- RbSe$_2$Ti, (001)-cut slab, ~8 Å thick, indexed on the ordered crystal's axes, outermost Se replaced by S: DFT-PBEsol electron affinity 3.49 eV
- monoclinic AuInTe$_3$Zr (P2$_1$/m), (010) surface, 4.1 Å thick: DFT-HSE06 electron affinity 4.01 eV
- orthorhombic Ca$_2$SrTe$_3$ (Immm), (001) surface, 6.8 Å thick: vdW-DF3-opt2 electron affinity 3.51 eV
- monoclinic AsNa$_2$Tl (P2$_1$/m), (010) surface, 11.3 Å thick: r²SCAN+D4 electron affinity 2.78 eV